Task: estimate the SevenNet-0 (machine-learned potential) result for RuFeP4 (110) in P2/m (12.2 Å film).
Answer: surface energy σ 0.6 J m-2